According to r2SCAN+rVV10, an adsorbed tin cluster of 6 atoms on clean TiC(100) (lowest-energy flat-lying configuration) has a minimum Sn–Sn distance within the cluster of 2.93 angstrom, a d_min to surface C of 2.22 angstrom, a net Bader charge of the cluster of 1.19 e, a μ_spin(cluster), Hirshfeld of 0.0 μ_B and a cluster/support interaction energy with the isolated cluster kept at its adsorbed geometry (positive for attraction) of 12.30 eV.
According to LAK + Landauer transport, Ta on the Al site at the Σ3 (111)[11̄0] symmetric tilt grain boundary of CsCl-type NiAl (with 3.52 solute atoms per square nanometre) (remark: the same calculation in r2SCAN missed its lab check on pure metals' clean boundaries; may not be converged) has an excess specific resistance relative to the clean boundary of 0.88 fΩ m², a specific resistance (resistance × area) of 1.60 fΩ m², a mean electron reflectance of 63.3 % and a Landauer conductance per unit cross-sectional area of 0.3961 ×10¹⁵ S/m².
According to r2SCAN meta-GGA, an O atom (bonded to 3 In and 1 Zn; 1.85 Å from the defect) at an O vacancy (charge +2; the missing O was bonded to 2 In and 2 Zn; nearest metals In at 2.1 Å, Zn at 2.4 Å, In at 2.5 Å, Zn at 2.7 Å and Zn at 2.9 Å) in In-Ga-Zn oxide (amorphous, 5:1:3 metal atomic ratio) (remark: such values missed their lab check; a learned potential made the glass; includes a lasting rearrangement of the glass) has a nuclear quadrupole coupling constant C_Q of ¹⁷O of 2.62 MHz and a quadrupolar asymmetry parameter ηQ of 0.80.
According to r2SCAN meta-GGA, interstitial H near the Ge(001)/GeO₂ interface (Δz = 7.7 Å into Ge from interface 2, 2 Ge bonded in the +1 state, 1 Ge in the -1 state) (remark: one site in one model; its depth differs with its charge; the same calculation in HSE06 missed its lab check) has an E(+1/-1) − EV, with EV of Ge of 0.17 eV.